Calculated properties

Within mTASK, tetragonal Ca2GeO4 (I4/mmm) (under 16 GPa) is found to have a hole effective mass (harmonic mean over directions) of 1.276 m_0.